{"compound": "C18H10Cl2As2", "space_group": "#14", "method": "DD-r2SCANH", "theoretical smallest direct gap [eV]": 4.517}